Computed values

compound & space group & theory & DOS within ~0.2 eV of EF [states/eV per atom] & G_VRH [GPa] & E_VRH [GPa] & c11 [GPa] & c12 [GPa] & c44 [GPa] \\
\hline
Ti3TaC & Pm-3m & hybrid DFT (HSE06) & 0.852 & 78.72 & 206.1 & 282.8 & 128.6 & 79.80 \\